Computed values

At the r²SCAN level, Ga1 Hf1 Zn2 Zr1 (space group No. 38) shows a Hf 5d PDOS at E$_{F}$ (states/eV/Hf atom) of 0.73, a Zr 4d PDOS at E$_{F}$ (states/eV/Zr atom) of 0.79, a Zn 3d PDOS at E$_{F}$ (states/eV/Zn atom) of 0.017, a Ga 4s PDOS at E$_{F}$ (states/eV/Ga atom) of 0.008 and a Ga 4p PDOS at E$_{F}$ (states/eV/Ga atom) of 0.17.

According to r²SCAN, B2 Fe1 Nb2 (space group No. 127) has a Nb 4d PDOS at E$_{F}$ (states/eV/Nb atom) of 0.43, a Fe 3d PDOS at E$_{F}$ (states/eV/Fe atom) of 0.45 and a B 2p PDOS at E$_{F}$ (states/eV/B atom) of 0.098.

At the r²SCAN level, Li8La7Ge10 (space group Cmmm) shows a La 5d PDOS at E$_{F}$ (states/eV/La atom) of 0.25, a La 4f PDOS at E$_{F}$ (states/eV/La atom) of 0.049, a Ge 4s PDOS at E$_{F}$ (states/eV/Ge atom) of 0.005 and a Ge 4p PDOS at E$_{F}$ (states/eV/Ge atom) of 0.21.

According to r²SCAN, Al1 Fe6 Si5 (space group No. 71) has a Fe 3d PDOS at E$_{F}$ (states/eV/Fe atom) of 0.17, an Al 3p PDOS at E$_{F}$ (states/eV/Al atom) of 0.046 and a Si 3p PDOS at E$_{F}$ (states/eV/Si atom) of 0.042.

According to r²SCAN, C5 Nb1 Ti5 (space group No. 12) has a Ti 3d PDOS at E$_{F}$ (states/eV/Ti atom) of 0.58, a Nb 4d PDOS at E$_{F}$ (states/eV/Nb atom) of 0.23 and a C 2p PDOS at E$_{F}$ (states/eV/C atom) of 0.11.

At the r²SCAN+rVV10 level, ordered In$_{2.5}$Ga$_{0.5}$Bi (space group No. 55) shows an In 5s PDOS at E$_{F}$ (states/eV/In atom) of 0.14, an In 5p PDOS at E$_{F}$ (states/eV/In atom) of 0.29, a Ga 4s PDOS at E$_{F}$ (states/eV/Ga atom) of 0.13, a Ga 4p PDOS at E$_{F}$ (states/eV/Ga atom) of 0.27, a Bi 6s PDOS at E$_{F}$ (states/eV/Bi atom) of 0.046 and a Bi 6p PDOS at E$_{F}$ (states/eV/Bi atom) of 0.49.

At the r²SCAN level, Cr1 Ga2 Rh4 Y1 (space group No. 123) shows an Y 4d PDOS at E$_{F}$ (states/eV/Y atom) of 0.13, a Cr 3d PDOS at E$_{F}$ (states/eV/Cr atom) of 0.52, a Rh 4d PDOS at E$_{F}$ (states/eV/Rh atom) of 0.33, a Ga 4s PDOS at E$_{F}$ (states/eV/Ga atom) of 0.004 and a Ga 4p PDOS at E$_{F}$ (states/eV/Ga atom) of 0.098.

According to r²SCAN, Mo1 Pd2 Ti3 (space group No. 65) has a Ti 3d PDOS at E$_{F}$ (states/eV/Ti atom) of 1.19, a Mo 4d PDOS at E$_{F}$ (states/eV/Mo atom) of 0.29 and a Pd 4d PDOS at E$_{F}$ (states/eV/Pd atom) of 0.35.

At the r²SCAN level, La2NiRhGe4 (space group Amm2) shows a La 5d PDOS at E$_{F}$ (states/eV/La atom) of 0.50, a La 4f PDOS at E$_{F}$ (states/eV/La atom) of 0.089, a Ni 3d PDOS at E$_{F}$ (states/eV/Ni atom) of 0.59, a Rh 4d PDOS at E$_{F}$ (states/eV/Rh atom) of 0.43, a Ge 4s PDOS at E$_{F}$ (states/eV/Ge atom) of 0.046 and a Ge 4p PDOS at E$_{F}$ (states/eV/Ge atom) of 0.28.

According to r²SCAN, In1 Y2 Zn16 (space group No. 160) has an Y 4d PDOS at E$_{F}$ (states/eV/Y atom) of 0.53, a Zn 3d PDOS at E$_{F}$ (states/eV/Zn atom) of 0.005, an In 5s PDOS at E$_{F}$ (states/eV/In atom) of 0.022 and an In 5p PDOS at E$_{F}$ (states/eV/In atom) of 0.19.

At the r²SCAN level, Ag3 Au1 (space group No. 139) shows an Ag 4d PDOS at E$_{F}$ (states/eV/Ag atom) of 0.040 and an Au 5d PDOS at E$_{F}$ (states/eV/Au atom) of 0.061.

At the r²SCAN level, MnPd2Pt8 (space group C2/m) shows a Mn 3d PDOS at E$_{F}$ (states/eV/Mn atom) of 0.24, a Pd 4d PDOS at E$_{F}$ (states/eV/Pd atom) of 1.20 and a Pt 5d PDOS at E$_{F}$ (states/eV/Pt atom) of 1.20.

At the r²SCAN level, Fr1 Ir1 O3 (space group No. 194) shows an Ir 5d PDOS at E$_{F}$ (states/eV/Ir atom) of 1.13 and an O 2p PDOS at E$_{F}$ (states/eV/O atom) of 0.38.

At the r²SCAN level, Sm10Au3As8O10 (space group I4/m) shows a Sm 5d PDOS at E$_{F}$ (states/eV/Sm atom) of 0.015, an Au 5d PDOS at E$_{F}$ (states/eV/Au atom) of 0.070, an As 4s PDOS at E$_{F}$ (states/eV/As atom) of 0.018, an As 4p PDOS at E$_{F}$ (states/eV/As atom) of 0.11 and an O 2p PDOS at E$_{F}$ (states/eV/O atom) of 0.002.

At the r²SCAN level, Al2 Ga2 Ni3 (space group No. 166) shows a Ni 3d PDOS at E$_{F}$ (states/eV/Ni atom) of 0.45, a Ga 4s PDOS at E$_{F}$ (states/eV/Ga atom) of 0.069, a Ga 4p PDOS at E$_{F}$ (states/eV/Ga atom) of 0.23 and an Al 3p PDOS at E$_{F}$ (states/eV/Al atom) of 0.26.

According to r²SCAN, Sr3ZnAl4 (space group Pmmn) has a Sr 4d PDOS at E$_{F}$ (states/eV/Sr atom) of 0.30, a Zn 3d PDOS at E$_{F}$ (states/eV/Zn atom) of 0.005 and an Al 3p PDOS at E$_{F}$ (states/eV/Al atom) of 0.19.

According to r²SCAN, Mg2Ir5SnB2 (space group P4/mbm) has an Ir 5d PDOS at E$_{F}$ (states/eV/Ir atom) of 0.15, a Sn 5s PDOS at E$_{F}$ (states/eV/Sn atom) of 0.005, a Sn 5p PDOS at E$_{F}$ (states/eV/Sn atom) of 0.073 and a B 2p PDOS at E$_{F}$ (states/eV/B atom) of 0.069.

At the r²SCAN level, Ba8 Ge1 In2 (space group No. 12) shows a Ba 5d PDOS at E$_{F}$ (states/eV/Ba atom) of 0.32, an In 5s PDOS at E$_{F}$ (states/eV/In atom) of 0.018, an In 5p PDOS at E$_{F}$ (states/eV/In atom) of 0.34, a Ge 4s PDOS at E$_{F}$ (states/eV/Ge atom) of 0.014 and a Ge 4p PDOS at E$_{F}$ (states/eV/Ge atom) of 0.17.

According to r²SCAN, Au6 Bi2 Ge1 (space group No. 164) has an Au 5d PDOS at E$_{F}$ (states/eV/Au atom) of 0.088, a Ge 4s PDOS at E$_{F}$ (states/eV/Ge atom) of 0.13, a Ge 4p PDOS at E$_{F}$ (states/eV/Ge atom) of 0.42, a Bi 6s PDOS at E$_{F}$ (states/eV/Bi atom) of 0.011 and a Bi 6p PDOS at E$_{F}$ (states/eV/Bi atom) of 0.50.

According to r²SCAN, N1 Ti6 (space group No. 162) has a Ti 3d PDOS at E$_{F}$ (states/eV/Ti atom) of 0.81 and a N 2p PDOS at E$_{F}$ (states/eV/N atom) of 0.047.

According to r²SCAN, Ir3 Pt1 Rh12 (space group No. 123) has a Rh 4d PDOS at E$_{F}$ (states/eV/Rh atom) of 1.13, an Ir 5d PDOS at E$_{F}$ (states/eV/Ir atom) of 1.06 and a Pt 5d PDOS at E$_{F}$ (states/eV/Pt atom) of 0.84.

At the r²SCAN level, Sc2CoAgSn2 (space group P3m1) shows a Sc 3d PDOS at E$_{F}$ (states/eV/Sc atom) of 0.64, a Co 3d PDOS at E$_{F}$ (states/eV/Co atom) of 0.84, an Ag 4d PDOS at E$_{F}$ (states/eV/Ag atom) of 0.066, a Sn 5s PDOS at E$_{F}$ (states/eV/Sn atom) of 0.007 and a Sn 5p PDOS at E$_{F}$ (states/eV/Sn atom) of 0.27.

At the r²SCAN level, Au4 Ca1 Ga1 Zn2 (space group No. 166) shows a Ca 3d PDOS at E$_{F}$ (states/eV/Ca atom) of 0.44, an Au 5d PDOS at E$_{F}$ (states/eV/Au atom) of 0.083, a Zn 3d PDOS at E$_{F}$ (states/eV/Zn atom) of 0.007, a Ga 4s PDOS at E$_{F}$ (states/eV/Ga atom) of 0.12 and a Ga 4p PDOS at E$_{F}$ (states/eV/Ga atom) of 0.48.

At the r²SCAN+U+rVV10 level, Br8 Co2 Cs1 Hg1 (space group No. 148) shows a Hg 5d PDOS at E$_{F}$ (states/eV/Hg atom) of 0.24, a Co 3d PDOS at E$_{F}$ (states/eV/Co atom) of 0.82 and a Br 4p PDOS at E$_{F}$ (states/eV/Br atom) of 1.09.

According to r²SCAN+rVV10, Na1 Sb2 Sn2 (space group No. 166) has a Sn 5s PDOS at E$_{F}$ (states/eV/Sn atom) of 0.14, a Sn 5p PDOS at E$_{F}$ (states/eV/Sn atom) of 0.26, a Sb 5s PDOS at E$_{F}$ (states/eV/Sb atom) of 0.015 and a Sb 5p PDOS at E$_{F}$ (states/eV/Sb atom) of 0.67.

According to r²SCAN, Ag3 Ba3 Pt2 (space group No. 63) has a Ba 5d PDOS at E$_{F}$ (states/eV/Ba atom) of 0.31, a Pt 5d PDOS at E$_{F}$ (states/eV/Pt atom) of 0.12 and an Ag 4d PDOS at E$_{F}$ (states/eV/Ag atom) of 0.028.

According to r²SCAN, As4 Co4 Hf2 Zr1 (space group No. 6) has a Hf 5d PDOS at E$_{F}$ (states/eV/Hf atom) of 0.31, a Zr 4d PDOS at E$_{F}$ (states/eV/Zr atom) of 0.28, a Co 3d PDOS at E$_{F}$ (states/eV/Co atom) of 0.55, an As 4s PDOS at E$_{F}$ (states/eV/As atom) of 0.010 and an As 4p PDOS at E$_{F}$ (states/eV/As atom) of 0.083.

According to r²SCAN, Hf1 La2 Mg1 (space group No. 123) has a La 5d PDOS at E$_{F}$ (states/eV/La atom) of 0.99, a La 4f PDOS at E$_{F}$ (states/eV/La atom) of 0.12 and a Hf 5d PDOS at E$_{F}$ (states/eV/Hf atom) of 0.99.

At the r²SCAN level, Ag1 Pt1 Sr5 (space group No. 11) shows a Sr 4d PDOS at E$_{F}$ (states/eV/Sr atom) of 0.70, a Pt 5d PDOS at E$_{F}$ (states/eV/Pt atom) of 0.087 and an Ag 4d PDOS at E$_{F}$ (states/eV/Ag atom) of 0.026.

According to r²SCAN, Sc3Rh4 (space group R-3) has a Sc 3d PDOS at E$_{F}$ (states/eV/Sc atom) of 0.23 and a Rh 4d PDOS at E$_{F}$ (states/eV/Rh atom) of 0.67.

At the r²SCAN level, Ba2Au4In3Sn (space group P-4m2) shows a Ba 5d PDOS at E$_{F}$ (states/eV/Ba atom) of 0.71, an Au 5d PDOS at E$_{F}$ (states/eV/Au atom) of 0.10, an In 5s PDOS at E$_{F}$ (states/eV/In atom) of 0.078, an In 5p PDOS at E$_{F}$ (states/eV/In atom) of 0.80, a Sn 5s PDOS at E$_{F}$ (states/eV/Sn atom) of 0.058 and a Sn 5p PDOS at E$_{F}$ (states/eV/Sn atom) of 0.44.

At the r²SCAN level, Ga6 In1 Mg1 (space group No. 123) shows an In 5s PDOS at E$_{F}$ (states/eV/In atom) of 0.16, an In 5p PDOS at E$_{F}$ (states/eV/In atom) of 0.18, a Ga 4s PDOS at E$_{F}$ (states/eV/Ga atom) of 0.12 and a Ga 4p PDOS at E$_{F}$ (states/eV/Ga atom) of 0.28.